| crystal | symmetry | system | theory | result |
|---|---|---|---|---|
| MoIr2(001) surface | I41/amd | t_film = 11.5 Å | r2SCAN+SOC | density of states within about 0.2 eV of the Fermi level 0.789 states/eV per atom |
| Ta2WMo | P4mm | - | PET-OMAD-S (machine-learned potential) | formation energy -0.1 eV/atom |
| AgIn2Te3I(010) surface | Cm | t_film = 6.7 Å | HSE06 | ionization potential 5.4 eV |
| Zr3TiMoC4 | Cm | - | GGA-PBEsol | density of states within about 0.4 eV of the Fermi level 0.442 states/eV per atom; energy of mixing from Ti4MoC4 and Zr4MoC4 in the I4/m structure 34.44 meV/atom |